Within r2SCAN + a Boltzmann-Landauer line model, a polycrystalline bcc W interconnect line with a 1 nm nonconducting liner (trench twice as deep as wide, 295 K, diffuse walls, grains as long as the conductor is wide) (remark: not checked against measurements; some of the line model's inputs missed their lab checks) is found to have a resistance per length (8 nm wide trench) of 4480 Ω/μm, a resistance per length (10 nm wide trench) of 2080 Ω/μm, a resistance per length (15 nm wide trench) of 569 Ω/μm, a resistance per length (20 nm wide trench) of 240 Ω/μm, a resistance per length (50 nm wide trench) of 19.7 Ω/μm and a resistance per length (12 nm wide trench) of 1150 Ω/μm.